Computed values

| Crystal | System | Functional | Largest-magnitude change in C-N bond length on adsorption (signed) [Å] |
|---|---|---|---|
| HfCp(NMe2)3 adsorbed on bare monoclinic ZrO2(-111) | associative (non-dissociative) adsorption at 0.75 nm⁻² | r²SCAN+rVV10 | 0.026 |